First-principles data

orthorhombic antiperovskite Ca<sub>3</sub>PN was studied in DFT-HSE06, where its calculated direct band gap equals 2.10 eV.
Within r²SCAN+rVV10, YTiSb (space group P4/nmm) is found to have a bulk modulus B<sub>0</sub> of 91 GPa.
The (01-12) facet of Dy<sub>2</sub>O<sub>3</sub> (space group R-3c, No. 167) was studied in DFT-r2SCAN, where its surface energy per unit area equals 1.23 J/m².
Within DFT-PBEsol, Ti<sub>8</sub>C<sub>2</sub>N<sub>5</sub> (space group Immm, No. 71) is found to have an average volume per atom of 10.0 A^3/atom.